## Ag₂Cu₂ScMg (space group Imm2)
hybrid DFT (HSE06) results
longitudinal acoustic velocity (polycrystalline average): 4.688 km s⁻¹
vt (polycrystal): 2.553 km s⁻¹
Debye temperature (elastic): 328.6 K

## Er₂Ba₂O₅ (space group C2/m), +0.75% (010) biaxial strain
r2SCANh results
net spin moment: 0.67 Bohr magnetons per atom

## Y₂La₂O₄TeSe (space group Amm2), +2% (001) biaxial strain
DFT (r2SCAN) results
longest Y bond length in the first coordination shell: 2.259 Å
(001) out-of-plane strain: -1.244 %

## AlB₆N₄P₃ (space group R3m), -1.5% (0001) biaxial strain
AM05 results
near-Fermi-level density of states (DOS, window half-width ≈ 0.4 eV): 0.053 states/eV per atom

## KAgCdSeS (space group P-1)
r2SCAN+D4 results
effective mass of electrons: 0.38 mₑ

## VLa₂CaO₆ (space group R-3)
EV93 results
highest spin magnetic moment among all atomic sites: 0.917 μB

## Mn₂CaSb₂ (space group P2₁/m), in the CaMn₂Bi₂ lattice
PET-OMat-S (machine-learned potential) results
wavenumber of the lowest-lying optical phonon at the Brillouin zone centre (negative if imaginary): 53.53 cm^-1

## BiSbSTeSe (space group Cm), +1% (100) biaxial strain
r2SCAN+D4 results
E_strained − E_unstrained: 1.342 meV atom⁻¹
average in-plane stress (tensile positive): 0.702 GPa